gaseous In(OH2), name: aquaindium / ωB97M-V without VV10//ωB97X-D3(BJ) / dipole moment: 3.40 D
free pair of neutral titanium and selenium atoms, lowest electronic state found, positive if the Se end is positive / scalar-relativistic r2SCAN / dipole moment at a separation of 0.6 Å: -3.94 D / dipole moment at a separation of 0.7 Å: -3.65 D / dipole moment at a separation of 0.8 Å: -2.98 D / dipole moment at a separation of 0.9 Å: -2.27 D / dipole moment at a separation of 1 Å: 0.18 D / dipole moment at a separation of 1.1 Å: -0.23 D
free pair of neutral vanadium and palladium atoms, lowest electronic state found, positive if the Pd end is positive / scalar-relativistic r2SCAN / dipole moment at a separation of 0.6 Å: -3.22 D / dipole moment at a separation of 0.7 Å: -2.48 D / dipole moment at a separation of 0.8 Å: -2.43 D / dipole moment at a separation of 0.9 Å: -2.67 D / dipole moment at a separation of 1 Å: -2.82 D / dipole moment at a separation of 1.1 Å: -2.96 D
gaseous Si(iPr)(OMe)3 / PBE0-D3(BJ) / dipole moment: 1.16 D / energy of the highest occupied molecular orbital: -7.60 eV / calculated E_gap (HOMO-LUMO): 7.41 eV / zero-point correction: 584.6 kJ/mol / molar entropy under standard conditions of pressure, 298 K: 514 J/(mol K) / wavenumber of the strongest IR-active mode in the harmonic approximation: 1147 cm⁻¹
gaseous SiCl2F2 / PBE0-D3(BJ) / electric dipole moment: 0.69 D / HOMO level: -9.94 eV / calculated ΔE_HOMO-LUMO: 9.39 eV / vibrational zero-point energy: 26.0 kJ/mol / molar entropy in the standard state at 298 K: 323 J/(mol K)
free pair of neutral chromium and copper atoms, lowest electronic state found, positive if the Cu end is positive / scalar-relativistic r2SCAN / dipole moment at a separation of 2 Å: -1.59 D / dipole moment at a separation of 2.2 Å: -1.72 D
gaseous [Mo(OEt)5]2 / PBE0-D3(BJ) (remark: a ground state's spin is unsure) / dipole moment: 0.05 D / energy of the highest occupied molecular orbital: -5.51 eV / calculated E_gap (HOMO-LUMO): 3.44 eV / zero-point correction: 1857.5 kJ/mol / molar entropy under standard conditions of pressure, 298 K: 1092 J/(mol K) / wavenumber of the strongest IR-active mode in the harmonic approximation: 1148 cm⁻¹
gaseous As(OH) / PBE0-D3(BJ) / dipole moment: 1.33 D / energy of the highest occupied molecular orbital: -6.06 eV / calculated E_gap (HOMO-LUMO): 3.55 eV / zero-point correction: 32.6 kJ/mol / molar entropy under standard conditions of pressure, 298 K: 255 J/(mol K) / wavenumber of the strongest IR-active mode in the harmonic approximation: 690 cm⁻¹
gaseous Sc(C2H5)Br2 / ωB97X-D3(BJ) / dipole moment: 3.17 D
free pair of neutral helium and silver atoms, lowest electronic state found, positive if the Ag end is positive / scalar-relativistic r2SCAN / dipole moment at a separation of 0.07 Å: -0.33 D / dipole moment at a separation of 0.1 Å: -0.35 D / dipole moment at a separation of 0.125 Å: -0.39 D / dipole moment at a separation of 0.15 Å: -0.41 D / dipole moment at a separation of 0.2 Å: -0.40 D / dipole moment at a separation of 0.25 Å: -0.37 D
gaseous Ir(iPr-amd)(C2H4)2, iPr-amd: N,N'-diisopropylacetamidinato / PBE0-D3(BJ) / dipole moment: 3.13 D / energy of the highest occupied molecular orbital: -5.47 eV / calculated E_gap (HOMO-LUMO): 4.50 eV / zero-point correction: 931.9 kJ/mol / molar entropy under standard conditions of pressure, 298 K: 585 J/(mol K) / wavenumber of the strongest IR-active mode in the harmonic approximation: 1570 cm⁻¹
free pair of neutral lithium and chlorine atoms, lowest electronic state found, positive if the Cl end is positive / scalar-relativistic r2SCAN / dipole moment at a separation of 1.2 Å: -4.22 D / dipole moment at a separation of 1.3 Å: -4.43 D / dipole moment at a separation of 1.4 Å: -4.70 D / dipole moment at a separation of 1.5 Å: -5.02 D